Calculated properties

Compound; Space group; System; Method; Remark; Result
hexagonal MgFe2; P63/mmc, #194; (10-10) face, film thickness 8.3 Å; PBEsol; -; "D(E) averaged from about 0.2 eV below to about 0.2 eV above EF 0.987 states/eV per atom; spin polarisation of the electronic states near the Fermi level -13.43 %; highest spin moment of any atom 2.423 Bohr magnetons"
tetragonal Mo2Pd3; I4/mmm, #139; (001) face, film thickness 9.9 Å; PBEsol; -; D(E) averaged from about 0.2 eV below to about 0.2 eV above EF 0.867 states/eV per atom
monoclinic VPtSe3Te; Pm, #6; -; optB86b-vdW; -; "D(E) averaged from about 0.2 eV below to about 0.2 eV above EF 0.387 states/eV per atom; spin polarisation of the electronic states near the Fermi level 60.77 %; highest spin moment of any atom 1.117 Bohr magnetons"
rhombohedral Hf2ZrNbN3; R3m, #160; (11-20) face, film thickness 7.9 Å; PBEsol; -; D(E) averaged from about 0.2 eV below to about 0.2 eV above EF 0.568 states/eV per atom
orthorhombic Zr3Fe; Cmcm, #63; (100) face, film thickness 4.9 Å; r²SCAN+rVV10; -; "D(E) averaged from about 0.2 eV below to about 0.2 eV above EF 0.824 states/eV per atom; spin polarisation of the electronic states near the Fermi level -41.26 %; highest spin moment of any atom 2.517 Bohr magnetons"
TaNi2Al5; I4/mmm; (100) surface, 3.9 Å film; HSE06; -; D(E) averaged from about 0.2 eV below to about 0.2 eV above EF 0.287 states/eV per atom
orthorhombic CsK2Au2; Cmc21, #36; -; EV93; -; D(E) averaged from about 0.2 eV below to about 0.2 eV above EF 0.517 states/eV per atom
rhombohedral V3AgS6; R-3, #148; (11-20) face, film thickness 10.9 Å; rMS-RPBEl; doubtful: the cells may differ in a second way, such as a distortion that only some of them made, so their differences needn't come from the stated change; D(E) averaged from about 0.2 eV below to about 0.2 eV above EF 0.405 states/eV per atom
monoclinic ZrMo3C2N2; C2/m, #12; (010) face, film thickness 7.4 Å; r2SCAN; -; D(E) averaged from about 0.2 eV below to about 0.2 eV above EF 0.437 states/eV per atom
niobium hemicarbide; -; thin (010)-oriented layer, about 8 Å thick, with titanium in place of the outermost niobium; r2SCAN; -; D(E) averaged from about 0.2 eV below to about 0.2 eV above EF 0.668 states/eV per atom
monoclinic Sc2Zr3C4; C2/m, #12; -; HSE06; -; D(E) averaged from about 0.2 eV below to about 0.2 eV above EF 0.281 states/eV per atom
tetragonal RuIrO4; I41md, #109; (100) face, film thickness 9.5 Å; PBEsol; -; D(E) averaged from about 0.2 eV below to about 0.2 eV above EF 0.647 states/eV per atom